Relaxed structures from a DFT study of the reaction O-SiH2(NHtBu)* + HCOOH → O-SiH2(O2CH)* + tBuNH2 (co-reactant's ligand exchange; following O-H* + SiH2(NHtBu)2 → O-SiH2(NHtBu)* + tBuNH2; the grafted Si is bonded to one O of the surface) on α-cristobalite SiO2(101) with 4.9 single silanols per nm²

They can include metastable forms, forms that only their symmetry keeps from distorting, and reference structures, such as a clean host or a free molecule. Many lattices were held, and may come from another functional. Learned potentials proposed many of the starting structures, and made any amorphous part.

A slab (1 C, 18 H, 66 O and 33 Si atoms), relaxed in r2SCAN+rVV10 with the first 40 atoms held:
118
Lattice="12.8567 0 0 -2.0524 12.6918 0 0 0 25" pbc="T T F"
H 7.08 2.814 6
H 3.353 5.987 6
H -0.375 9.16 6
H 8.755 12.333 6
H 1.73 0.184 6.474
H 10.859 3.357 6.474
H 7.132 6.53 6.474
H 3.405 9.703 6.474
O 5.86 1.102 7.332
O 2.133 4.275 7.332
O 11.262 7.448 7.332
O 7.535 10.621 7.332
Si 6.589 2.542 7.355
Si 2.862 5.715 7.355
Si -0.866 8.888 7.355
Si 8.264 12.061 7.355
Si 2.254 0.295 7.843
O 9.267 0.518 7.774
Si 11.383 3.467 7.843
O 5.539 3.691 7.774
Si 7.656 6.64 7.843
O 1.812 6.864 7.774
Si 3.929 9.813 7.843
O 10.941 10.037 7.774
O 0 2.816 7.898
O 9.129 5.989 7.898
O 5.402 9.162 7.898
O 1.675 12.335 7.898
Si 5.232 0.017 8.345
O 2.383 1.84 8.29
Si 1.505 3.19 8.345
O 11.512 5.013 8.29
Si 10.634 6.363 8.345
O 7.785 8.186 8.29
Si 6.907 9.536 8.345
O 4.058 11.358 8.29
O 7.806 2.577 8.414
O 4.078 5.75 8.414
O 0.351 8.923 8.414
O 9.481 12.096 8.414
Si 10.777 11.238 8.85
Si 9.11 1.722 8.851
O 10.41 2.679 8.864
Si 5.379 4.892 8.852
O 6.68 5.85 8.864
Si 1.65 8.064 8.85
O 2.952 9.022 8.868
O -0.772 12.188 8.868
O 5.216 0.617 9.849
O 1.536 3.85 9.812
O 10.675 7.025 9.813
O 6.921 10.171 9.829
O 5.204 4.303 10.345
O 1.449 7.467 10.338
O 10.539 10.665 10.341
O 8.953 1.159 10.358
O 0.153 2.139 11.23
O 9.198 5.368 11.197
Si 9.995 6.777 11.247
Si 4.601 0.443 11.334
Si 0.881 3.587 11.255
O 5.435 8.581 11.297
Si 6.266 9.968 11.287
O 1.728 11.738 11.413
O -0.181 4.762 11.585
O 8.978 7.983 11.583
O 5.298 11.218 11.613
O 3.62 1.679 11.671
Si 9.46 1.408 11.879
Si 5.698 4.559 11.869
Si 1.938 7.656 11.869
Si 11.062 10.842 11.862
O -0.332 10.178 12.007
O 10.923 0.785 12.143
O 7.165 3.933 12.127
O 3.411 7.044 12.095
O 9.575 2.978 12.235
O 5.834 6.136 12.181
O 2.049 9.222 12.255
O -1.634 12.4 12.26
O 5.802 0.467 12.418
Si 12.484 1.112 12.376
O 2.039 3.66 12.374
Si 8.707 4.334 12.351
O 11.151 6.774 12.38
Si 4.942 7.47 12.377
O 7.441 9.965 12.4
Si 1.184 10.578 12.394
Si -0.396 5.89 12.73
Si 8.751 9.084 12.75
O 8.404 0.661 12.847
Si 3.368 2.833 12.792
O 0.888 6.872 12.824
O 10.028 10.076 12.845
Si 5.097 12.342 12.758
O 4.644 3.827 12.85
O -0.116 1.795 13.834
O 8.937 5.041 13.806
O 5.085 8.047 13.886
O 1.317 11.119 13.929
H 0.804 1.79 14.145
H 9.846 4.996 14.142
O -0.757 5.173 14.149
O 2.994 2.215 14.237
H 8.693 7.417 14.242
H 5.983 8.196 14.209
O 8.423 8.341 14.16
O 4.946 11.595 14.181
H -0.37 4.304 14.314
H 1.494 10.431 14.577
H 3.707 1.789 14.761
O 4.947 0.89 15.542
Si 4.895 11.514 15.785
C 2.503 12.56 16.059
H 5.379 10.207 16.246
O 3.27 11.503 16.288
H 1.471 12.405 16.4
H 5.573 12.65 16.429

A slab (1 C, 18 H, 66 O and 33 Si atoms), relaxed in r2SCAN+rVV10 with the first 40 atoms held:
118
Lattice="12.8567 0 0 -2.0524 12.6918 0 0 0 25" pbc="T T F"
H 7.08 2.814 6
H 3.353 5.987 6
H -0.375 9.16 6
H 8.755 12.333 6
H 1.73 0.184 6.474
H 10.859 3.357 6.474
H 7.132 6.53 6.474
H 3.405 9.703 6.474
O 5.86 1.102 7.332
O 2.133 4.275 7.332
O 11.262 7.448 7.332
O 7.535 10.621 7.332
Si 6.589 2.542 7.355
Si 2.862 5.715 7.355
Si -0.866 8.888 7.355
Si 8.264 12.061 7.355
Si 2.254 0.295 7.843
O 9.267 0.518 7.774
Si 11.383 3.467 7.843
O 5.539 3.691 7.774
Si 7.656 6.64 7.843
O 1.812 6.864 7.774
Si 3.929 9.813 7.843
O 10.941 10.037 7.774
O 0 2.816 7.898
O 9.129 5.989 7.898
O 5.402 9.162 7.898
O 1.675 12.335 7.898
Si 5.232 0.017 8.345
O 2.383 1.84 8.29
Si 1.505 3.19 8.345
O 11.512 5.013 8.29
Si 10.634 6.363 8.345
O 7.785 8.186 8.29
Si 6.907 9.536 8.345
O 4.058 11.358 8.29
O 7.806 2.577 8.414
O 4.078 5.75 8.414
O 0.351 8.923 8.414
O 9.481 12.096 8.414
Si 9.108 1.722 8.848
O 10.409 2.678 8.865
Si 5.378 4.891 8.854
O 6.68 5.848 8.865
Si 1.651 8.066 8.858
O 2.955 9.021 8.866
Si 10.776 11.238 8.85
O -0.772 12.187 8.868
O 5.259 0.639 9.835
O 1.536 3.831 9.823
O 10.668 7.014 9.818
O 6.91 10.167 9.831
O 8.934 1.151 10.349
O 5.192 4.299 10.347
O 10.523 10.675 10.342
O 1.459 7.51 10.365
O 0.107 2.13 11.223
O 9.185 5.351 11.202
Si 4.59 0.404 11.28
Si 0.872 3.56 11.263
Si 9.985 6.76 11.251
O 5.456 8.536 11.296
Si 6.259 9.941 11.288
O 1.741 11.685 11.273
O 3.574 1.618 11.599
O -0.162 4.755 11.6
O 8.97 7.967 11.589
O 5.267 11.171 11.625
Si 9.424 1.388 11.874
Si 5.669 4.523 11.881
Si 1.92 7.699 11.91
Si 11.046 10.843 11.864
O -0.343 10.196 11.992
O 10.884 0.756 12.137
O 7.146 3.916 12.133
O 3.393 7.088 12.148
O 9.549 2.955 12.242
O 5.777 6.091 12.232
O 2.016 9.257 12.334
O -1.659 12.402 12.28
O 5.748 0.419 12.416
Si 12.438 1.104 12.372
O 2.026 3.573 12.395
Si 8.689 4.318 12.354
O 11.139 6.751 12.384
Si 4.939 7.463 12.406
O 7.437 9.96 12.395
Si 1.168 10.628 12.37
Si -0.398 5.884 12.741
O 8.353 0.642 12.826
Si 3.362 2.731 12.764
O 4.629 3.735 12.842
O 0.869 6.882 12.835
Si 8.742 9.075 12.75
O 10.021 10.063 12.844
Si 5.058 12.306 12.754
O -0.184 1.804 13.828
O 8.919 5.019 13.811
O 5.141 8.069 13.897
O 1.314 11.258 13.858
H 1.14 12.196 14.005
H 9.83 4.987 14.141
H 0.72 1.759 14.174
O 3.057 1.957 14.155
O -0.758 5.154 14.154
H 6.056 8.183 14.191
O 8.395 8.336 14.159
O 4.919 11.613 14.205
H -0.409 4.264 14.288
H 8.698 7.425 14.264
H 3.644 2.063 14.941
H 3.245 10.175 15.531
Si 4.096 11.363 15.568
O 3.064 12.685 15.78
O 4.758 2.138 16.235
C 5.431 1.144 16.36
H 5.042 11.386 16.702
H 6.346 1.125 16.976

A slab (1 C, 18 H, 66 O and 33 Si atoms), relaxed in r2SCAN+rVV10 with the first 40 atoms held:
118
Lattice="12.8567 0 0 -2.0524 12.6918 0 0 0 25" pbc="T T F"
H 7.08 2.814 6
H 3.353 5.987 6
H -0.375 9.16 6
H 8.755 12.333 6
H 1.73 0.184 6.474
H 10.859 3.357 6.474
H 7.132 6.53 6.474
H 3.405 9.703 6.474
O 5.86 1.102 7.332
O 2.133 4.275 7.332
O 11.262 7.448 7.332
O 7.535 10.621 7.332
Si 6.589 2.542 7.355
Si 2.862 5.715 7.355
Si -0.866 8.888 7.355
Si 8.264 12.061 7.355
Si 2.254 0.294 7.843
O 9.266 0.518 7.774
Si 11.383 3.467 7.843
O 5.539 3.691 7.774
Si 7.656 6.64 7.843
O 1.812 6.864 7.774
Si 3.929 9.813 7.843
O 10.942 10.037 7.774
O 0 2.816 7.898
O 9.129 5.989 7.898
O 5.402 9.162 7.898
O 1.675 12.335 7.898
Si 5.232 0.017 8.345
O 2.383 1.84 8.29
Si 1.505 3.19 8.345
O 11.512 5.013 8.29
Si 10.634 6.363 8.345
O 7.785 8.186 8.29
Si 6.907 9.536 8.345
O 4.058 11.358 8.29
O 7.806 2.577 8.414
O 4.078 5.75 8.414
O 0.351 8.923 8.414
O 9.48 12.096 8.414
Si 9.11 1.721 8.849
Si 10.773 11.236 8.85
O 10.409 2.679 8.865
Si 5.379 4.893 8.853
O 6.68 5.85 8.866
Si 1.651 8.066 8.857
O 2.954 9.022 8.866
O -0.773 12.186 8.869
O 1.534 3.84 9.819
O 10.668 7.018 9.817
O 6.934 10.175 9.824
O 5.233 0.62 9.851
O 8.945 1.146 10.349
O 10.504 10.656 10.33
O 5.2 4.31 10.351
O 1.469 7.495 10.359
O 0.132 2.14 11.238
O 9.195 5.358 11.21
Si 4.598 0.404 11.321
Si 0.876 3.578 11.263
Si 9.989 6.769 11.252
O 5.446 8.553 11.257
Si 6.263 9.951 11.267
O 1.743 11.694 11.356
O -0.168 4.766 11.598
O 8.968 7.971 11.591
O 5.276 11.189 11.582
O 3.616 1.636 11.679
Si 11.043 10.828 11.846
Si 9.445 1.387 11.872
Si 5.685 4.548 11.879
Si 1.93 7.7 11.901
O -0.358 10.149 11.949
O 10.907 0.764 12.138
O 7.155 3.933 12.14
O 9.557 2.956 12.229
O 5.804 6.122 12.22
O 3.406 7.097 12.154
O -1.646 12.388 12.233
O 2.026 9.259 12.306
O 5.773 0.402 12.444
Si 12.468 1.094 12.372
O 2.041 3.632 12.381
Si 8.703 4.319 12.358
O 11.145 6.769 12.385
Si 4.952 7.485 12.379
O 7.423 9.958 12.393
Si 1.127 10.604 12.394
Si -0.394 5.898 12.737
Si 8.735 9.084 12.746
Si 5.093 12.295 12.744
O 8.38 0.635 12.826
Si 3.363 2.793 12.791
O 0.882 6.884 12.831
O 10.012 10.07 12.841
O 4.639 3.789 12.851
O -0.137 1.759 13.838
O 8.944 5.002 13.821
O 5.189 8.126 13.861
O 1.031 11.183 13.893
H 9.86 4.968 14.138
H 6.115 8.16 14.148
H 0.777 1.727 14.161
O 2.983 2.176 14.24
O -0.762 5.182 14.157
O 8.37 8.35 14.156
O 5.001 11.552 14.173
H -0.344 4.334 14.345
H 8.745 7.473 14.307
H 1.711 11.732 14.307
H 3.591 1.571 14.701
H 3.243 9.964 15.18
O 4.602 0.255 15.436
Si 4.478 10.714 15.439
H 5.556 9.956 16.079
C 5.302 0.154 16.428
O 4.112 11.883 16.643
H 5.27 0.886 17.247

A slab (1 C, 18 H, 66 O and 33 Si atoms), relaxed in r2SCAN+rVV10 with the first 40 atoms held:
118
Lattice="12.8567 0 0 -2.0524 12.6918 0 0 0 25" pbc="T T F"
H 7.08 2.814 6
H 3.353 5.987 6
H -0.375 9.16 6
H 8.755 12.333 6
H 1.73 0.184 6.474
H 10.859 3.357 6.474
H 7.132 6.53 6.474
H 3.405 9.703 6.474
O 5.86 1.102 7.332
O 2.133 4.275 7.332
O 11.262 7.448 7.332
O 7.535 10.621 7.332
Si 6.589 2.542 7.355
Si 2.862 5.715 7.355
Si -0.866 8.888 7.355
Si 8.264 12.061 7.355
Si 2.254 0.295 7.843
O 9.267 0.518 7.774
Si 11.383 3.467 7.843
O 5.539 3.691 7.774
Si 7.656 6.64 7.843
O 1.812 6.864 7.774
Si 3.929 9.813 7.843
O 10.941 10.037 7.774
O 0 2.816 7.898
O 9.129 5.989 7.898
O 5.402 9.162 7.898
O 1.675 12.335 7.898
Si 5.232 0.017 8.345
O 2.383 1.84 8.29
Si 1.505 3.19 8.345
O 11.512 5.013 8.29
Si 10.634 6.363 8.345
O 7.785 8.186 8.29
Si 6.907 9.536 8.345
O 4.058 11.358 8.29
O 7.806 2.577 8.414
O 4.078 5.75 8.414
O 0.351 8.923 8.414
O 9.481 12.096 8.414
Si 9.107 1.723 8.846
Si 5.373 4.891 8.844
O 10.41 2.677 8.866
O 6.681 5.842 8.868
Si 1.652 8.065 8.851
O 2.954 9.023 8.867
Si 10.778 11.237 8.856
O -0.772 12.19 8.867
O 5.248 0.648 9.832
O 1.554 3.832 9.821
O 10.699 6.977 9.836
O 6.907 10.173 9.835
O 8.918 1.159 10.345
O 5.132 4.284 10.319
O 1.476 7.474 10.344
O 10.56 10.674 10.355
Si 4.631 0.379 11.297
O 0.184 2.117 11.256
Si 0.942 3.548 11.279
O 9.288 5.305 11.287
Si 10.077 6.714 11.297
O 5.58 8.448 11.282
Si 6.322 9.883 11.311
O 1.827 11.64 11.287
O -0.111 4.721 11.636
O 9.054 7.914 11.63
O 3.603 1.56 11.687
O 5.282 11.044 11.748
Si 5.727 4.449 11.811
Si 9.472 1.349 11.853
O 7.193 3.779 11.888
Si 2.013 7.66 11.863
Si 11.104 10.827 11.876
O 10.94 0.71 12.015
O -0.28 10.179 11.992
O 3.482 7.02 12.05
O 5.877 6.004 12.209
O 9.585 2.897 12.302
Si 8.679 4.239 12.339
O 2.122 9.219 12.261
O -1.618 12.378 12.312
O 5.831 0.399 12.386
Si 12.475 1.075 12.366
O 2.122 3.591 12.379
O 11.243 6.715 12.422
Si 5.025 7.371 12.367
O 7.523 9.916 12.393
Si 1.24 10.57 12.359
O 8.448 0.552 12.814
Si 3.429 2.734 12.797
O 4.742 3.677 12.837
Si -0.278 5.864 12.765
O 0.98 6.876 12.831
Si 8.824 9.035 12.774
Si 5.113 12.271 12.779
O 10.098 10.028 12.861
O 8.69 4.957 13.798
O -0.146 1.694 13.853
O 5.164 7.956 13.871
O 1.265 11.191 13.858
H 12.43 2.603 14.026
O -0.429 5.044 14.165
H 6.057 8.133 14.194
O 8.491 8.302 14.189
H 2.118 11.398 14.249
O 3.263 2.151 14.299
H 8.722 7.365 14.252
O 4.905 11.744 14.306
H 2.414 1.739 14.5
H 8.294 4.39 14.485
H -0.4 5.526 14.993
O 7.517 2.779 15.131
C 6.427 2.36 15.444
H 5.509 2.961 15.455
Si 5.15 12.462 15.747
O 6.178 1.107 15.827
H 8.606 0.169 15.932
H 4.647 11.577 16.806
